Simulation summary

When YAlF6 [Fm-3m] (+1.5% biaxial strain in the (001) plane) is calculated with r2SCAN meta-GGA, the total energy per atom referenced to zero strain is 5.723 meV per atom and the average in-plane stress (σxx + σyy)/2 (tensile > 0) is 3.750 GPa.
We ran r2SCAN meta-GGA on full-Heusler NbFe2Al [Fm-3m] (-1% biaxial strain in the (110) plane) and found that its total energy per atom referenced to zero strain is 4.130 meV per atom and its average in-plane stress (σxx + σyy)/2 (tensile > 0) is -5.019 GPa.